monoclinic SrAg4SnO4 (space group C2, monoclinic) by DFT-PBE => average nearest-neighbor distance at the 4-coordinate Sn site 2.218 Å
monoclinic ordered Ge0.5Sn2.5N4 (space group Pm, monoclinic) by DFT (LDA) => average nearest-neighbor distance at the 4-coordinate Sn site 2.024 Å
orthorhombic SnPbZr2O6 (space group Pmm2, orthorhombic) by DFT-PBE (remark: doubtful) => average nearest-neighbor distance at the 4-coordinate Sn site 2.384 Å
Y2GeSnO7 (space group Cm) by DFT-PBE => average nearest-neighbor distance at the 4-coordinate Sn site 1.981 Å
monoclinic Ge2SnN4 (space group Pm, monoclinic) by DFT (r2SCAN) => average nearest-neighbor distance at the 4-coordinate Sn site 2.009 Å
SnCO4 (space group C2) by DFT-PBE => average nearest-neighbor distance at the 4-coordinate Sn site 1.989 Å
monoclinic SnC3O8 (space group C2, monoclinic) by DFT (r2SCAN) => average nearest-neighbor distance at the 4-coordinate Sn site 2.006 Å
NbSnBi (space group Cc) by DFT-PBE => average nearest-neighbor distance at the 4-coordinate Sn site 2.985 Å
SnCdZn2O4 (space group Pm) by DFT-PBE => average nearest-neighbor distance at the 4-coordinate Sn site 2.224 Å
monoclinic ordered Sn0.375Si0.625 (space group Pm, monoclinic) by DFT-PBE => average nearest-neighbor distance at the 4-coordinate Sn site 2.690 Å
Ge3Sn3N8 (space group Cc) by DFT-PBE => average nearest-neighbor distance at the 4-coordinate Sn site 2.050 Å
SnSeO4 (space group C2/c) by DFT-PBEsol => average nearest-neighbor distance at the 4-coordinate Sn site 2.558 Å